{"compound": "CdCl3Fr", "space_group": "No. 221", "system": "+2.25% shear strain between [110] and [001]", "method": "r2SCAN", "remark": "without LO-TO splitting", "highest-frequency Γ mode without LO–TO splitting [cm-1]": 223}
{"compound": "GaMnV", "space_group": "No. 107", "system": "on the lattice of VMnAl", "method": "LDA", "DOS near EF (about ±0.2 eV) [states/eV per atom]": 1.088, "mean magnitude of the group velocity on the Fermi surface [10⁵ m/s]": 1.992}
{"compound": "HfNa2Rb2S4", "space_group": "No. 21", "method": "PBEsol", "computed smallest direct gap [eV]": 2.897}
{"compound": "CdSSe2TeZn3", "space_group": "No. 38", "method": "Stillinger-Weber (force field)", "V/N [A^3/atom]": 25}
{"compound": "AlCuNi2", "space_group": "No. 139", "system": "+0.5% biaxial strain in the (001) plane", "method": "r2SCAN", "DOS near EF (about ±0.2 eV) [states/eV per atom]": 0.302, "mean magnitude of the group velocity on the Fermi surface [10⁵ m/s]": 7.158, "E_strain [meV atom⁻¹]": 0.298, "average in-plane stress (σxx + σyy)/2 (tensile > 0) [GPa]": 0.691}
{"compound": "HgSe2Zn", "space_group": "No. 156", "method": "SevenNet-l3i5 (machine-learned potential)", "bulk modulus B0 [GPa]": 48}
{"compound": "F4La2S2Sr", "space_group": "No. 139", "method": "HSE06", "computed smallest direct gap [eV]": 2.716}
{"compound": "B2GeO6Pb", "space_group": "No. 148", "method": "HSE06", "V/N [A^3/atom]": 11}
{"compound": "Pd3In", "space_group": "Pmm2", "method": "PET-OMAD-S (machine-learned potential)", "frequency of the lowest Γ-point optical mode (negative values denote imaginary frequencies) [cm-1]": 66.63}
{"compound": "Fe2V", "space_group": "No. 139", "method": "BLYP", "remark": "doubtful", "net magnetic moment μ [Bohr magnetons per atom]": 1.1}
{"compound": "Cs2SiAs2", "space_group": "Ibam", "method": "PBEsol", "maximum zone-centre vibrational frequency of the computational cell [cm-1]": 400.8}
{"compound": "TlScF6", "space_group": "R-3", "system": "at 5 GPa", "method": "HSE06", "computed electronic band gap [eV]": 6.2}